First-principles data

Sb2S3O10 (No. 15)
functional: DFT-HSE06
volume: 16.3 Å3/atom